G0W0@ωB97X-D3(BJ)//ωB97X-D3(BJ) predicts that gaseous MeC≡CMe (name: 2-butyne) (remark: not checked against measurements) has a binding energy of occupied level 6, counted from the highest, with levels of like energy grouped of 22.0 eV, a binding energy of occupied level 7, counted from the highest, with levels of like energy grouped of 24.0 eV and a binding energy of occupied level 8, counted from the highest, with levels of like energy grouped of 25.0 eV.
G0W0@ωB97X-D3(BJ)//ωB97X-D3(BJ) predicts that gaseous MeOH (name: methanol) (remark: not checked against measurements) has a binding energy of occupied level 6, counted from the highest, with levels of like energy grouped of 22.9 eV and a binding energy of occupied level 7, counted from the highest, with levels of like energy grouped of 32.1 eV.